Simulation summary

Compound; Case; Theory; Remark; Result
amorphous InGaZnO₄ with 6.9 OH groups per square nanometer; "reaction O-SnBr3* + H2O → O-SnBr2(OH)* + HBr (co-reactant's ligand exchange; following O-H* + SnBr4 → O-SnBr3* + HBr; the grafted Sn is bonded to two O of the surface), A = 1.16 nm² per surface cell"; transition-state theory on r²SCAN+rVV10; "this method missed its lab check on barriers; a lower path may exist; one patch of a glass that a learned potential made; the barrier may be largely the molecule's release from another site; the products lie above the transition state; the saddle may be that of another motion"; log₁₀ of the first-order rate constant for reaction from the adsorbed state, in s⁻¹, at 400 °C 2.0
RuH(PF₃)/Ru(0001); -; rev-vdW-DF2; "this method missed its lab check; a bond is so stretched that an adsorbate may be little more than its pieces; a ligand is bound by another atom than usual"; formation energy taking Ru(s), HF(g), PH₃(g) and H₂(g) as the reference states -2.27 eV